r2SCAN meta-GGA run on Ag₃InLa₃Mg₂ in Amm2 finished: mean net atomic charge of La from Bader analysis = 1.30 e, mean net atomic charge of Mg from Bader analysis = 1.18 e, mean net atomic charge of Ag from Bader analysis = -1.83 e, mean net atomic charge of In from Bader analysis = -0.79 e
r2SCAN meta-GGA run on F₆GeIn₂ in P3̄m1 finished: mean net atomic charge of In from Bader analysis = 0.97 e, mean net atomic charge of Ge from Bader analysis = 2.78 e, mean net atomic charge of F from Bader analysis = -0.79 e
r2SCAN meta-GGA run on PdPt₃Sr₂Zn₄ in P4̄m2 finished: principal component of the electric field gradient at the strontium site = -0.98 ×10²¹ V/m², EFG asymmetry (Sr) = 0.44, magnitude of CQ(Sr) = 7.24 MHz, highest zero-field quadrupole resonance frequency of the Sr nuclei = 1.19 MHz, principal component of the electric field gradient at the palladium site = 9.46 ×10²¹ V/m², EFG asymmetry (Pd) = 0.00
r2SCAN meta-GGA run on Co₆Sn₆Y in P6/mmm finished: average Bader volume of Y = 15.0 Å3, average Bader volume of Co = 13.5 Å3, average Bader volume of Sn = 20.3 Å3
r2SCAN meta-GGA run on B₄Ca₂Ir₂Rh₃ in Fmmm finished: (ρλ)_max (worst transport axis) = 21.2 ×10⁻¹⁶ Ω m²
r2SCAN meta-GGA run on Ca₂Fe₆P₅ in I4/mmm finished: highest spin moment in any atom-centred sphere = 2.36 Bohr magnetons
r2SCAN shifted to the HSE06 gap run on Na5CaH7 in Cmcm finished: direct optical absorption onset E_onset at 1 μm⁻¹ = 4.91 eV, computed absorption onset relative to the band gap = 0.72 eV, direct optical absorption onset E_onset at 10 μm⁻¹ = 5.45 eV, direct contribution to the absorption coefficient at 589 nm = 0.00 per μm, theoretical maximum power conversion efficiency of a 0.5 μm thick solar cell from direct absorption = 0.0 %
r2SCAN meta-GGA run on AsBiPd₅ in P4/mmm finished: (ρλ)_max (worst transport axis) = 15.2 ×10⁻¹⁶ Ω m²
r2SCAN meta-GGA run on Mg₂PdZn₅ in I4/mmm finished: mean net atomic charge of Mg from Bader analysis = 1.59 e, mean net atomic charge of Pd from Bader analysis = -1.14 e, mean net atomic charge of Zn from Bader analysis = -0.41 e
r2SCAN meta-GGA run on InMg₃Sr₄ in P4/mmm finished: (ρλ)_max (worst transport axis) = 21.3 ×10⁻¹⁶ Ω m²
r2SCAN meta-GGA run on Ba₂P₃Pd₃ in Immm finished: absorption cross section per unit volume of a small sphere in water from 400 to 700 nm = 17 μm²/μm³, absorption cross section per unit volume of a small sphere in water from 700 to 1350 nm = 9.4 μm²/μm³
r2SCAN meta-GGA run on PdRh₂Ru in R3̄m finished: Fermi-level density of states = 0.94 per eV per atom
r2SCAN meta-GGA run on F₇Fr₃Se in P4/mbm finished: principal component of the electric field gradient at the selenium site = -0.66 ×10²¹ V/m², EFG asymmetry (Se) = 0.79
r2SCAN meta-GGA run on Y2Co3 in Immm finished: partial DOS of Y 4d states at EF per eV and Y atom = 0.42, partial DOS of Co 3d states at EF per eV and Co atom = 0.44
r2SCAN+rVV10 run on C₇H₇N₂O₈Pr in P1̄ finished: in-plane electron mass = 9.0 m_e, density of states effective mass for electrons = 7.4 m_e, effective conduction band density of states (300 K) = 5e+20 cm⁻³, energy offset of the second conduction band from the first = 0.11 eV, mh = 45 m_e, hole eff. mass (in-plane) = 49 m_e
r2SCAN+rVV10 run on C12H14N4O6Zn in P-1 finished: hole effective mass at 19° from the c axis = 2.3 m_e, effective hole mass along a direction 7 degrees from the crystallographic b axis = 5.9 m_e, mh at 17° to the (100) plane normal = 45 m_e
r2SCAN+rVV10 run on orthorhombic copper monoselenide finished: ε2^inter(3 eV) = 3.6, ε2^inter(5 eV) = 7.5
r2SCAN meta-GGA run on AlC₂Mn₂Ti in P6₃/mmc finished: CIELAB lightness L* = 78, a* (CIELAB colour) = -3, CIELAB b* (+ yellow, − blue) = 5, colour coordinate C* (CIELAB) = 6
r2SCAN meta-GGA run on La₂Si₆Zn₃ in Cmcm finished: average Bader volume of La = 21.6 Å3, average Bader volume of Zn = 15.0 Å3, average Bader volume of Si = 20.6 Å3
r2SCAN+rVV10 run on Ba₂GeSe₅Sn in Cmc2₁ finished: mean net atomic charge of Ba from Bader analysis = 1.45 e, mean net atomic charge of Sn from Bader analysis = 1.00 e, mean net atomic charge of Ge from Bader analysis = 0.87 e, mean net atomic charge of Se from Bader analysis = -0.95 e
r2SCAN+U shifted to the HSE06 gap run on NiO₃Rb₃ in C2/m finished: index of refraction at 589 nm for light polarized 37° from the c-axis = 1.76, n (E ∥ b, λ = 589 nm) = 1.94, real part of the refractive index at 589 nm with the electric field 50° off the a axis = 1.95
r2SCAN+rVV10 run on AuLa₆Te₅ in C2/m finished: elastic stiffness C11 = 94.2 GPa, elastic stiffness C12 = 31.6 GPa, elastic stiffness C13 = 47.9 GPa, elastic stiffness C22 = 95.0 GPa, elastic stiffness C23 = 46.7 GPa, elastic stiffness C33 = 77.9 GPa
r2SCAN meta-GGA run on Heusler AlCo₂Hf finished: ħω_p (intraband, unscreened) = 4.00 eV, position of the lowest plasmon resonance = 16.87 eV, solar-weighted absorptance of an optically thick sample = 52 %, luminous transmittance T_lum for a 10 nm thin film = 27 %, average interband ε₂ between 800 and 2500 nm = 11
r2SCAN+rVV10 run on potassium acid oxalate (KHC₂O₄) in P2₁/c finished: K 3p PDOS per atom integrated over occupied states = 6.0, band center ε_3p − E_VBM of occupied K states = -11.00 eV, H 1s PDOS per atom integrated over occupied states = 0.4, band center ε_1s − E_VBM of occupied H states = -8.26 eV, C 2p PDOS per atom integrated over occupied states = 1.9, band center ε_2p − E_VBM of occupied C states = -6.34 eV